Calculated properties

crystal, space group, case, experiment, method, remark, result
Ru4Cu3Al3, C2/m, -, -, GGA-PBEsol, -, density of states N(E) averaged over approximately EF ± 0.2 eV 0.781 states/eV per atom
Hf3Nb3C4, P3m1, at 12 GPa, -, vdW-DF-cx, -, density of states N(E) averaged over approximately EF ± 0.2 eV 0.543 states/eV per atom
CoAgInSb, Pmn21, in the unit cell of CoAgAlSb, -, GGA-PBE, -, density of states N(E) averaged over approximately EF ± 0.2 eV 0.532 states/eV per atom
hexagonal close-packed palladium, -, relaxed from hcp, "Pd (Fm-3m): shear modulus 43 GPa (polycrystal, coarse-grained, fully dense), Young's modulus 124 GPa (in tension)", PW91, -, density of states N(E) averaged over approximately EF ± 0.2 eV 2.404 states/eV per atom; mean Fermi velocity ⟨vF⟩ 2.328 10⁵ m/s; modulus of rigidity (Hill average) 34.16 GPa; Young's modulus (Voigt–Reuss–Hill average) 96.16 GPa; ΔE vs. FCC 33.77 meV per atom
TiTaSnTe6, P3m1, pressure: 4 GPa, -, vdW-DF-C09, -, density of states N(E) averaged over approximately EF ± 0.2 eV 0.597 states/eV per atom
LiBe2SiGe, P4/nmm, ε_biax = -1.5% in the (001) plane, -, DFT-LDA, doubtful, density of states N(E) averaged over approximately EF ± 0.2 eV 0.188 states/eV per atom
WMo2Pt6, C2/m, "-2.4% [001] uniaxial strain, lateral dimensions fixed", -, GGA-PBEsol, -, density of states N(E) averaged over approximately EF ± 0.2 eV 0.535 states/eV per atom; E_strained − E_unstrained 17.07 meV per atom; longitudinal stress in uniaxial tension (+) or compression (−) -15.66 GPa
TiSi (titanium monosilicide), Cmmm, strained +3.38% in shear between [010] and [001], -, r2SCAN meta-GGA, -, density of states N(E) averaged over approximately EF ± 0.2 eV 0.520 states/eV per atom; mean Fermi velocity ⟨vF⟩ 4.666 10⁵ m/s; E_strained − E_unstrained 0.672 meV per atom; shear stress τ 0.376 GPa
LaPd, Cmcm, -, -, GGA-PBEsol, -, density of states N(E) averaged over approximately EF ± 0.2 eV 0.749 states/eV per atom; mean Fermi velocity ⟨vF⟩ 4.972 10⁵ m/s; isotropically averaged Drude plasma energy 4.824 eV; ρ0λ averaged over transport directions 12.02 10⁻¹⁶ Ω m²
Nb5C2N3, R-3m, ε_biax = +2.4% in the (0001) plane, -, GGA-PBE, -, density of states N(E) averaged over approximately EF ± 0.2 eV 0.437 states/eV per atom
YTiGe, P4/nmm, +1.2% biaxial strain in the (001) plane, -, DFT-LDA, -, density of states N(E) averaged over approximately EF ± 0.2 eV 1.093 states/eV per atom
PrAu2Al2, P4/nmm, ε_biax = -0.75% in the (110) plane, -, GGA-PBEsol, doubtful, density of states N(E) averaged over approximately EF ± 0.2 eV 1.723 states/eV per atom; spin polarization near EF 68.42 %; E_strained − E_unstrained -5.460 meV per atom
Au3Ag2Cu2Sn2, P3m1, -, -, revPBE, -, density of states N(E) averaged over approximately EF ± 0.2 eV 0.257 states/eV per atom
ReWTe4, -, sheet, -, GGA-PBEsol, -, density of states N(E) averaged over approximately EF ± 0.2 eV 0.329 states/eV per atom
HfNaTeSe, R3m, pressure: 8 GPa, -, r2SCAN+rVV10, -, density of states N(E) averaged over approximately EF ± 0.2 eV 0.384 states/eV per atom; mean Fermi velocity ⟨vF⟩ 5.490 10⁵ m/s
W2Ta3, Fmmm, "-3% uniaxial strain along [100], other dimensions held", -, GGA-PBEsol, -, density of states N(E) averaged over approximately EF ± 0.2 eV 0.780 states/eV per atom; E_strained − E_unstrained 19.69 meV per atom; longitudinal stress in uniaxial tension (+) or compression (−) -12.70 GPa
Cd2LaTaN4, I-4m2, in the unit cell of Ca2LaTaN4, -, GGA-PBEsol, -, density of states N(E) averaged over approximately EF ± 0.2 eV 0.052 states/eV per atom
η2-AlCu, C2/m, -, -, r2SCAN meta-GGA, -, density of states N(E) averaged over approximately EF ± 0.2 eV 0.196 states/eV per atom; structural energy difference relative to the P-1 form 0.49 meV per atom
SbBN2, Pmmn, pressure: 1.5 GPa, -, MS2, -, density of states N(E) averaged over approximately EF ± 0.2 eV 0.236 states/eV per atom
Si2SeCTe5, P3m1, -, -, optB88-vdW, doubtful, density of states N(E) averaged over approximately EF ± 0.2 eV 0.154 states/eV per atom
TeSe, F-43m, -, -, optB88-vdW, -, density of states N(E) averaged over approximately EF ± 0.2 eV 0.958 states/eV per atom; mean Fermi velocity ⟨vF⟩ 4.706 10⁵ m/s
Sn2GeC, P-4m2, -, -, rSCAN, doubtful, density of states N(E) averaged over approximately EF ± 0.2 eV 0.093 states/eV per atom
CrPI, P-6m2, in the unit cell of MoPI, -, r2SCAN+rVV10, -, density of states N(E) averaged over approximately EF ± 0.2 eV 0.610 states/eV per atom; spin polarization near EF 99.97 %; highest spin moment of any atom 3.731 Bohr magnetons
η-AuSn4, Ccce, -, -, GGA-PBEsol, -, density of states N(E) averaged over approximately EF ± 0.2 eV 0.419 states/eV per atom